{"compound": "orthorhombic B6CrEuTa", "space_group": "Imm2, no. 44", "method": "r2SCAN", "computed band-gap energy [eV]": 0.00}
{"compound": "cubic Cl6Cs2KY", "space_group": "Fm-3m, no. 225", "method": "HSE06", "computed band-gap energy [eV]": 6.52}
{"compound": "tetragonal Br5KSn2", "space_group": "I4/mcm, no. 140", "method": "HSEsol", "computed band-gap energy [eV]": 2.91}
{"compound": "tetragonal I2PSbZn4", "space_group": "I-4, no. 82", "method": "HSEsol", "computed band-gap energy [eV]": 2.26}
{"compound": "ScPdSn", "space_group": "P-62c", "method": "r2SCAN", "computed band-gap energy [eV]": 0.00}
{"compound": "trigonal CN4Th2", "space_group": "P-3m1, no. 164", "method": "HSE06", "computed band-gap energy [eV]": 3.14}
{"compound": "orthorhombic O3SiSr", "space_group": "Pna21, no. 33", "method": "DD-r2SCANH with spin-orbit coupling", "computed band-gap energy [eV]": 8.60}
{"compound": "rhombohedral RbS2Sc", "space_group": "R-3m, no. 166", "method": "HSE06", "computed band-gap energy [eV]": 2.80}